monoclinic Ca3Au2Al4 (C2/m) by r2SCAN => average atomic basin volume of calcium from Bader analysis 14.8 Å3, average atomic basin volume of gold from Bader analysis 39.0 Å3, average atomic basin volume of aluminum from Bader analysis 21.1 Å3
rhombohedral KMg3(CO3)4 (R32) by r2SCAN => theoretical Eg 0.00 eV
TiIBr (Pmn21) by r2SCAN+U+rVV10 => net magnetic moment μ 0.00 μB/atom
tetragonal MgInSn (I4mm) by r2SCAN => electric field gradient Vzz at Mg 0.13 ×10²¹ V/m², EFG asymmetry (Mg) 0.00, size of the Mg NMR quadrupolar coupling CQ 0.636 MHz, max. NQR freq. (Mg) 0.191 MHz, electric field gradient Vzz at In -0.63 ×10²¹ V/m², EFG asymmetry (In) 0.00